Computed values

With HSE06, we obtain for Sc2SiSe (I41/amd) a net moment of 0.00 μB/atom.
With HSE06, we obtain for hexagonal LaMgAl<sub>11</sub>O<sub>19</sub> (P6<sub>3</sub>mc) a net moment of 0.00 μB/atom.
With r²SCAN, we obtain for hexagonal CaNi<sub>2</sub>Zn<sub>3</sub> (P6/mmm) a net moment of 0.00 μB/atom.
With PBEsol, we obtain for monoclinic Be<sub>8</sub>SnSi<sub>8</sub>Sb<sub>15</sub> (C2) a net moment of 0.00 μB/atom.
Calculations on tetragonal HfTi<sub>4</sub>BN<sub>4</sub> (I4/m) with r²SCAN yield a net moment of 0.00 μB/atom.
With HSE06+D3, we obtain for rhombohedral ZrW<sub>7</sub>S<sub>16</sub> (R3m) a net moment of 0.01 μB/atom.
With r²SCAN, we obtain for tetragonal Zr<sub>2</sub>NbSi<sub>2</sub> (P4/mbm) a net moment of 0.00 μB/atom.
With HSE06, we obtain for monoclinic Cu<sub>3</sub>AsSe<sub>3</sub>S (Cm) a net moment of 0.00 μB/atom.